DFT results

With r²SCAN+rVV10 with HSE06 band edges, we obtain for S vacancy in beta-GaS in P63/mmc a N_unpaired (q = 0) of 0.00, a N_unpaired (q = -1) of 1 and a N_unpaired (q = -2) of 0.00.
Calculations on C replacing N in Zn2GaPN4 in I-4 with r²SCAN with HSE06 band edges yield a N_unpaired (q = +1) of 2, a N_unpaired (q = 0) of 1 and a N_unpaired (q = -1) of 0.00.
With r²SCAN with HSE06 band edges, we obtain for an O vacancy in Bi4V2O11 in Cm (on the 2a site, fractional coordinates 0.92, 0, 0.75) (remark: further charges may be stable; The perfect crystal gains by a distortion that a defect or a carrier set off in another calculation, so it is probably unstable at 0 K, and these numbers are for the undistorted form) a N_unpaired (q = +2) of 0.00 and a N_unpaired (q = +1) of 1.
Calculations on S vacancy in Cu2MgSiS4 in Pmn21 (site 2a at 0 0.36 0.89) with r²SCAN with HSE06 band edges (remark: further charges may be stable) yield a N_unpaired (q = +2) of 0.00, a N_unpaired (q = 0) of 0.00, a N_unpaired (q = -1) of 1 and a N_unpaired (q = -2) of 0.00.